When S4 V5 (I4/m, tetragonal) (-1.2% equibiaxial strain in (100)) is calculated with TASK, the theoretical E$_g$ is 0.00 eV.

When Al1 Co1 Li1 Nb1 (P4$_2$/mmc, tetragonal) is calculated with sX-LDA, the maximum local spin moment is 2.250 Bohr magnetons.

We ran rev-vdW-DF2 on S4 Te2 V1 W2 (P3m1, trigonal) and found that its net spin moment is 0.10 Bohr magnetons per atom.

We ran SevenNet-0 (machine-learned potential) on MgZn5SiO8 (Immm) and found that its ΔH$_f$ is -1.79 eV atom⁻¹.

When CaAl2S4 (I4/m) is calculated with PBEsol (remark: without LO-TO splitting), the ω$_{max}$(Γ) is 504 cm⁻¹.

We ran PET-OMat-S (machine-learned potential) on Ge5 Ta4 V2 (Ibam, orthorhombic) and found that its volume per atom is 15.7 Å³ per atom.

When Pt7Pb (Fm-3m) (-1% biaxial strain in the (110) plane) is calculated with EAM (force field), the volume per atom is 16.6 Å³ per atom.

When Pt7 Rh2 (Fmmm, orthorhombic) is calculated with r2SCAN, the mean density of states in a window of roughly ±0.2 eV centred on E$_F$ is 1.857 states/eV per atom, the arithmetic mean of the Voigt and Reuss shear moduli is 76.32 GPa, the polycrystalline Young's modulus (Hill) is 209.5 GPa, the Poisson's ratio ν$_H$ in the Hill approximation is 0.372, the longitudinal sound speed in the polycrystalline material is 4.398 km s⁻¹ and the transverse elastic wave velocity in the polycrystal is 1.984 km s⁻¹.

When Cu4 Ru1 Ta1 (F$\bar{4}$3m, cubic) is calculated with r2SCAN, the density is 11.83 g/cm3, the mean nearest-neighbour distance is 2.502 Å, the unit cell dimension a is 6.701 Å and the mean bond length between the Cu site and its 6 nearest neighbours is 2.369 Å.

When Ca1 Gd2 Ni1 O5 (Immm, orthorhombic) is calculated with PET-OMat-S (machine-learned potential), the volume per atom is 13.6 Å³ per atom.

When Ga2 Mg1 N4 Sn1 (Pmm2, orthorhombic) is calculated with HSE06, the maximum first-shell bond length around gallium is 2.067 Å.

We ran GW (G0W0 from r2SCAN) on K2CaBr4 (I4/mmm) (on the lattice of Rb2CaBr4) and found that its theoretical minimum direct band gap is 6.673 eV.

When Ge2 S1 Se1 Y4 (R3m, rhombohedral) is calculated with r2SCAN, the mean density of states in a window of roughly ±0.4 eV centred on E$_F$ is 0.279 states/eV per atom.

When Co1 Pt1 Ti1 Zn1 (F$\bar{4}$3m, cubic) is calculated with r2SCAN (remark: not the ground state), the mean density of states in a window of roughly ±0.2 eV centred on E$_F$ is 0.334 states/eV per atom, the average Fermi velocity is 4.525 10⁵ m/s, the electron spin polarization in an energy window around E$_F$ is 75.16 %, the arithmetic mean of the Voigt and Reuss shear moduli is 71.82 GPa, the polycrystalline Young's modulus (Hill) is 190.2 GPa and the C$_{11}$ is 229.9 GPa.

When Mo2 O8 Pb1 Sr1 (I$\bar{4}$, tetragonal) is calculated with HSE06, the m$_e$* is 1.48 m₀.

We ran MACE-MPA-0 (machine-learned potential) on Ca1 Cl4 Ni1 (I4/mcm, tetragonal) and found that its lowest ω$_{opt}$(Γ) (< 0 if imaginary) is 49.35 cm⁻¹.